Simulation summary

When HfCl4 adsorbed on a full inhibitor layer of butylsilane (bound by SiH3(nBu) → SiC4H11* + ½ H2; 4.7 per nm²), less one molecule per cell, on bare W(110) surface (simulation cell cross-section 1.48 nm²) is calculated with rev-vdW-DF2//r2SCAN+rVV10 (remark: not checked against measurements; the reference layer relaxed to a lower form), the molecular E<sub>ads</sub>, negative for exothermic adsorption is -0.57 eV.
When the reaction O-H* + Hf(MeCp)2Me(OMe) → O-Hf(MeCp)2Me* + MeOH (Hf(MeCp)2Me(OMe) = methoxo(methyl)bis(methylcyclopentadienyl)hafnium) on TiN(111), with a full layer of O in the places of the next N, and H on one O in three (1.62 nm² cell, gas at 10 Pa) is calculated with transition-state theory on optB88-vdW//r2SCAN+rVV10 (remark: r2SCAN+rVV10 missed its lab check on sticking probabilities; the saddle may be that of another motion; with estimated vibrations), the log10 of the net rate per site in s⁻¹ at 150 °C, for this reaction in the absence of competing ones is -9.7, the log10 of the net rate per site in s⁻¹ at 250 °C, for this reaction in the absence of competing ones is -8.4, the log10 of the net rate per site in s⁻¹ at 350 °C, for this reaction in the absence of competing ones is -7.6 and the log10 of the net rate per site in s⁻¹ at 450 °C, for this reaction in the absence of competing ones is -7.0.
We ran transition-state theory on r2SCAN+rVV10 on the reaction Ru(dmbd)(CO)3 → C9H9O3Ru* + H* (by C-H scission, with the H going to the surface's N; Ru(dmbd)(CO)3 = tricarbonyl(2,3-dimethylbutadiene)ruthenium) on bare cubic TaN(100), distorted (at a gas pressure of 10 Pa, in a 1.54 nm² simulation cell) (remark: this method missed its lab check on sticking probabilities; a structure isn't fully relaxed; includes a rearrangement of the surface; its electronic state is in doubt; the adsorbed molecule has a nearly broken bond; the ideal slab's distortion is peculiar to this cell; with estimated vibrations) and found that its log10(ν / s⁻¹) of the reaction out of the adsorbed state at 250 °C is 13.6 and its log10(k/s⁻¹) from the adsorbed state at 250 °C is -4.0.
We ran transition-state theory on optB88-vdW//r2SCAN+rVV10 on MoF6 adsorbed on a full inhibitor layer of butanal (bound by butanal → C4H7O* + ½ H2; 5.9 per nm²), less one molecule per cell, on bare Mo(110) (1.54 nm² cell, gas at 10 Pa) (remark: not checked against measurements; it binds more strongly between the inhibitors; the adsorbed precursor is ionized, so this holds only at about one per cell; with estimated vibrations) and found that its log10 of the equilibrium site occupancy (fraction of sites) by the intact molecule at 400 °C, neglecting reactions is -0.3.
We ran transition-state theory on rev-vdW-DF2//r2SCAN+rVV10 on the reaction O-[C5H13O2Si]* + MoO2Cl2 → O-MoO2Cl* + [C5H13O2Si]Cl at a full inhibitor layer of trimethoxy(propyl)silane (bound by Si(nPr)(OMe)3 + H* → SiC5H13O2* + CH4O; 2.0 per nm²) on a-WO<sub>3</sub> with 4.1 OH/nm² (W native oxide model) (at a gas pressure of 10 Pa, in a 1.46 nm² simulation cell) (remark: not checked against measurements; an unconfirmed saddle; one patch of a glass that a learned potential made; the separated products may be too high; with estimated vibrations) and found that its log10 of the net rate per site in s⁻¹ at 250 °C, for this reaction in the absence of competing ones is -12.6, its log10 of the net rate per site in s⁻¹ at 400 °C, for this reaction in the absence of competing ones is -10.0 and its log10 of the net rate per site in s⁻¹ at 550 °C, for this reaction in the absence of competing ones is -8.3.
When (tert-butylimido)tris(dimethylamido)tantalum adsorbed on a full inhibitor layer of butanethiol (bound by BuSH → C4H9S* + ½ H2; 6.1 per nm²) on bare Cu(111) surface (at a gas pressure of 10 Pa, in a 1.48 nm² simulation cell) is calculated with transition-state theory on rev-vdW-DF2//r2SCAN+rVV10 (remark: not checked against measurements; with estimated vibrations), the log10 of the equilibrium site occupancy (fraction of sites) by the intact molecule at 250 °C, neglecting reactions is -11.8.
We ran ωB97M-V//r2SCAN+rVV10 on the reaction Hf(OtBu)4 → Hf(OtBu)3* + OtBu* (Hf(OtBu)4 = tetrakis(tert-butoxo)hafnium) on bare amorphous Al2O3 (1.11 nm² cell) (remark: not checked against measurements; one patch of a glass that a learned potential made) and found that its final-state energy with products adsorbed, relative to reactants at infinite separation is -5.10 eV.
We ran transition-state theory on r2SCAN+rVV10 on the reaction MoO2(acac)* + H2 → MoHO(OH)(acac)* on amorphous MoO3 with 4.1 OH per nm² (a model of molybdenum's native oxide), carrying the product of O-H* + MoO2(acac)2 → O-MoO2(acac)* + Hacac (1.46 nm² cell, gas at 10 Pa) (remark: not checked against measurements; a structure isn't fully relaxed; one patch of a glass that a learned potential made; the precursor's own reaction is doubtful; with estimated vibrations) and found that its log10(ν / s⁻¹) of the reaction out of the adsorbed state at 250 °C is 11.3 and its log10(k/s⁻¹) from the adsorbed state at 250 °C is -6.1.
When the reaction SiMe2(C2H4CF3)(NMe2) → SiMe2(C2H4CF3)* + NMe2* (SiMe2(C2H4CF3)(NMe2) = (dimethylamino)dimethyl(3,3,3-trifluoropropyl)silane) on a-HfO<sub>2</sub> slab with 6.7 surface OH per nm² (simulation cell cross-section 1.19 nm²) is calculated with ωB97M-V//r2SCAN+rVV10 (remark: not checked against measurements; one patch of a glass that a learned potential made; other bonds change too), the final-state energy with products adsorbed, relative to reactants at infinite separation is -0.79 eV.
When the reaction N-H* + Si(NCO)4 → N-Si(NCO)3* + HNCO on amorphous Si<sub>3</sub>N<sub>4</sub> film surface with NH<sub>2</sub> and NH site densities of 4.3 and 4.3 nm⁻², respectively (at a gas pressure of 10 Pa, in a 1.16 nm² simulation cell) is calculated with transition-state theory on ωB97M-V//r2SCAN+rVV10 (remark: r2SCAN+rVV10 missed its lab check on sticking probabilities; its edge-sharing tetrahedra may be unusually reactive; one patch of a glass that a learned potential made; the slab has a lower form), the Arrhenius activation energy of the reaction from the adsorbed state at 250 °C is 0.42 eV, the log10(k/s⁻¹) from the adsorbed state at 250 °C is 7.1, the log k<sub>b</sub> (base 10, backward reaction, s⁻¹) at 250 °C is 2.8 and the log10 of the reaction probability at 250 °C is -3.0.
We ran transition-state theory on optB88-vdW//r2SCAN+rVV10 on the reaction Ru(tmm)(CO)3 → RuC7H6O3* (in which the surface's O-H bond parts; Ru(tmm)(CO)3 = tricarbonyl(trimethylenemethane)ruthenium) at a full inhibitor layer of (dimethylamino)trimethylsilane (bound by SiMe3(NMe2) + H* → SiC3H9* + C2H7N; 2.8 per nm²), less one molecule per cell, on OH-terminated wurtzite ZnO(0001) with a bridging hydroxyl density of 5.6 nm⁻² (at a gas pressure of 10 Pa, in a 1.44 nm² simulation cell) (remark: not checked against measurements; other bonds change too; the polar slab has an unscreened field; the product can fall back, so it assumes a further step that takes 1 s; with estimated vibrations) and found that its log10 of the net rate per site in s⁻¹ at 150 °C, for this reaction in the absence of competing ones is -1.5, its log10 of the net rate per site in s⁻¹ at 250 °C, for this reaction in the absence of competing ones is -4.2 and its log10 of the net rate per site in s⁻¹ at 350 °C, for this reaction in the absence of competing ones is -5.9.
When the reaction Ge-H* + Ru(EtCp)2 → Ge-Ru(EtCp)* + EtCpH (Ru(EtCp)2 = bis(ethylcyclopentadienyl)ruthenium) at a full inhibitor layer of (dimethylamino)trimethylsilane (bound by SiMe3(NMe2) + H* → SiC3H9* + C2H7N; 3.3 per nm²) on Si<sub>0.5</sub>Ge<sub>0.5</sub>(100) surface with each dimer's Si bearing OH and its Ge bearing H, on alternate sides of the dimer row (at a gas pressure of 10 Pa, in a 1.22 nm² simulation cell) is calculated with transition-state theory on r2SCAN+rVV10 (remark: not checked against measurements; a structure isn't fully relaxed; from a constrained structure, not a true saddle; one random arrangement of the alloy; with estimated vibrations), the Arrhenius activation energy of the reaction from the adsorbed state at 250 °C is 6.65 eV, the log10(ν / s⁻¹) of the reaction out of the adsorbed state at 250 °C is 13.5, the log10(k/s⁻¹) from the adsorbed state at 250 °C is -50.6 and the log10 of the reaction probability at 250 °C is -64.4.
When the reaction O-H* + Ru(tmm)(CO)3 → O-Ru(CO)3(tmm·H)* (Ru(tmm)(CO)3 = tricarbonyl(trimethylenemethane)ruthenium) at a full inhibitor layer of acetylacetone (enol) (bound by Hacac + OH* → C5H7O2* + H2O; 2.5 per nm²) on non-crystalline RuO<sub>2</sub> skin on Ru(0001) carrying 3.8 OH groups per nm² (native oxide of ruthenium, modelled) (simulation cell cross-section 1.57 nm²) is calculated with r2SCAN+rVV10 (remark: one patch of a glass that a learned potential made), the transition-state Bader charge of the reacting H atom is 0.40 e, the transition-state Bader charge of the reacting Ru atom is 1.03 e and the transition-state Bader charge of the reacting C atom is -0.32 e.
When the reaction [C4H9S]* + MoO2Cl2 → Cl* + [C4H9S]MoO2Cl at a full inhibitor layer of butanethiol (bound by BuSH + OH* → C4H9S* + H2O; 5.8 per nm²) on hydroxyl-covered hexagonal La<sub>2</sub>O<sub>3</sub>(0001) (OH coverage 10.0 nm⁻²) (simulation cell cross-section 1.20 nm²) is calculated with optB88-vdW//r2SCAN+rVV10 (remark: not checked against measurements; from a constrained structure, not a true saddle; the constraint may raise the top; the slab has a lower form; the surface has many forms, and lower ones may exist), the energy of the transition state with respect to the separated reactants is 1.08 eV and the activation barrier from the adsorbed state is 1.46 eV.
When the reaction MoO2Cl2 → MoOCl2* + O* at a full inhibitor layer of aniline (bound by aniline → C6H6N* + ½ H2; 3.3 per nm²) on bare Ru(10-10) surface (at a gas pressure of 10 Pa, in a 0.92 nm² simulation cell) is calculated with transition-state theory on optB88-vdW//r2SCAN+rVV10 (remark: not checked against measurements; an unconfirmed saddle; its electronic state is in doubt; r2SCAN+rVV10's magnetism here may be an artefact; the inhibitors move aside, over an unknown barrier; with estimated vibrations), the log k<sub>b</sub> (base 10, backward reaction, s⁻¹) at 400 °C is 12.7 and the log10 of the one-way (forward) rate per site in s⁻¹ at 400 °C, with no reverse reaction is 4.2.
We ran transition-state theory on optB88-vdW//r2SCAN+rVV10 on the reaction [C5H7O2]* + CoCp(CO)2 → [C5H7O2]Co(C5H5)(CO)* + CO (CoCp(CO)2 = dicarbonyl(cyclopentadienyl)cobalt) at a full inhibitor layer of acetylacetone (enol) (bound by Hacac → C5H7O2* + ½ H2; 2.7 per nm²), less one molecule per cell, on bare Co(0001) (1.47 nm² cell, gas at 10 Pa) (remark: not checked against measurements; from a constrained structure, not a true saddle; with estimated vibrations) and found that its log10(k/s⁻¹) from the adsorbed state at 250 °C is 2.2.
We ran transition-state theory on ωB97M-V//r2SCAN+rVV10 on bis(ethylcyclopentadienyl)ruthenium adsorbed on a full inhibitor layer of benzoic acid (bound by PhCOOH + OH* → C7H5O2* + H2O; 3.4 per nm²), less one molecule per cell, on a-SiO<sub>2</sub> slab with 4.1 surface OH per nm² (simulation cell cross-section 1.45 nm²) (remark: not checked against measurements; one patch of a glass that a learned potential made; the slab has a lower form; with estimated vibrations) and found that its Arrhenius activation energy of molecular desorption at 250 °C is 1.29 eV, its common logarithm of k<sub>des</sub> in s⁻¹ for the molecularly adsorbed species leaving intact at 150 °C is 2.8, its common logarithm of k<sub>des</sub> in s⁻¹ for the molecularly adsorbed species leaving intact at 250 °C is 5.8 and its common logarithm of k<sub>des</sub> in s⁻¹ for the molecularly adsorbed species leaving intact at 350 °C is 7.8.
We ran optB88-vdW//r2SCAN+rVV10 on the reaction MoCl5 → MoCl4* + Cl* on pristine Si–Co–Si trilayer-terminated CoSi<sub>2</sub>(111) (simulation cell cross-section 1.10 nm²) (remark: r2SCAN+rVV10 missed its lab check on barriers) and found that its energy of the transition state with respect to the separated reactants is -2.28 eV.
When the reaction MoO2Cl2 → MoO2Cl* + Cl* at a full inhibitor layer of butanethiol (bound by BuSH + OH* → C4H9S* + H2O; 5.7 per nm²), less one molecule per cell, on w-CoO(0001) with a bridging OH density of 5.7 × 10¹⁴ cm⁻² (Co native oxide model) (simulation cell cross-section 1.40 nm²) is calculated with optB88-vdW//r2SCAN+rVV10 (remark: not checked against measurements; a product has no bond to the surface, and might desorb; a surface atom is drawn up, over an unknown barrier; this method nearly closes the oxide's gap), the final-state energy with products adsorbed, relative to reactants at infinite separation is -1.20 eV.
When the reaction HfCp(NMe2)3 → C11H22HfN3* + H* (by C-H scission; HfCp(NMe2)3 = (cyclopentadienyl)tris(dimethylamido)hafnium) on NiSi(010) without adsorbates, in the Pnma convention that takes b as the shortest axis (at a gas pressure of 10 Pa, in a 1.13 nm² simulation cell) is calculated with transition-state theory on r2SCAN+rVV10 (remark: this method missed its lab check on sticking probabilities; assumes that the H is carried off; crowded by its periodic images; the slab has a lower form), the log10 of the net rate per site in s⁻¹ at 150 °C, for this reaction in the absence of competing ones is -1.8, the log10 of the net rate per site in s⁻¹ at 250 °C, for this reaction in the absence of competing ones is 0.6, the log10 of the net rate per site in s⁻¹ at 350 °C, for this reaction in the absence of competing ones is 1.9 and the log10 of the net rate per site in s⁻¹ at 450 °C, for this reaction in the absence of competing ones is 0.9.
When the reaction MoO2Cl2 → MoOCl2* + O* on bare Rh(111) surface (simulation cell cross-section 0.99 nm²) is calculated with r2SCAN+rVV10 (remark: r2SCAN+rVV10's magnetism here may be an artefact), the lower limit of the transition-state imaginary frequency is 31 cm^-1.
When (1-ethyl-1,4-cyclohexadiene)(ethylbenzene)ruthenium adsorbed on a-Si<sub>2</sub>N<sub>2</sub>O (NH<sub>2</sub>: 1.7 nm⁻², OH: 3.4 nm⁻², NH: 3.4 nm⁻²) (simulation cell cross-section 1.18 nm²) is calculated with transition-state theory on ωB97M-V//r2SCAN+rVV10 (remark: not checked against measurements; one patch of a glass that a learned potential made; the slab has a lower form), the Arrhenius activation energy of molecular desorption at 250 °C is 1.01 eV, the common logarithm of k<sub>des</sub> in s⁻¹ for the molecularly adsorbed species leaving intact at 150 °C is 6.2, the common logarithm of k<sub>des</sub> in s⁻¹ for the molecularly adsorbed species leaving intact at 250 °C is 8.5, the common logarithm of k<sub>des</sub> in s⁻¹ for the molecularly adsorbed species leaving intact at 350 °C is 10.1 and the common logarithm of k<sub>des</sub> in s⁻¹ for the molecularly adsorbed species leaving intact at 450 °C is 11.2.
We ran r2SCAN+rVV10 on (dimethylamino)trimethylsilane adsorbed on bare β-Mo2N(001) (simulation cell cross-section 1.44 nm²) (remark: r2SCAN+rVV10's magnetism here may be an artefact; the slab has a lower form) and found that its minimum N(molecule)–Mo(surface) distance is 2.40 angstrom, its largest relative Si–N bond length change (elongation) in the adsorbed molecule is 4 % and its q<sub>Bader</sub> of the adsorbed molecule is -0.07 e.